According to r2SCAN+rVV10, TlNiCl3 [Pm-3m] has a largest site-resolved magnetic moment of 1.51 μ_B, a net magnetization of 0.00 T and an energy of the lowest non-ferromagnetic order relative to the ferromagnetic state of -234 meV per magnetic atom.
At the r²SCAN level, Sr₂LuVO₆ [Cmc2₁] shows a formation energy from the elements of -3.22 eV atom⁻¹.
According to r²SCAN, LiCaMg [Cmcm] has a net magnetic moment μ of 0.00 μB/atom.
According to an optimally tuned hybrid (PBE-based, with a spin-orbit correction), NaMgAs [R-3m] has a computed Eg,dir − Eg,fund (OT hybrid functional) of 0.00 eV.